r²SCAN+rVV10 gives zinc blende GaN co-doped with 12.5% Zn and 12.5% Si on the cation sites (stress-free, one quasi-random Ga36Zn6Si6N48 cell) a cell volume per cation of 22.12 Å³.